Computed values

| Formula | Space group | Method | Result |
|---|---|---|---|
| Li2Ca2Si2O7 | P6122 | r2SCAN meta-GGA | C11 148 GPa; C12 64.2 GPa; C13 45.6 GPa; C33 205 GPa; C44 53.8 GPa |
| Rb2RhC2O6 | C2/m | r2SCAN meta-GGA | density of states effective mass for electrons 24 m_0; electron effective density of states (Nc) at 300 K 3e+21 per cm³; CB1–CB2 separation within the CBM spin channel 0.89 eV; hole mass 7.8 m_0; mdh* 13 m_0; valence-band effective DOS at 300 K 1.1e+21 per cm³ |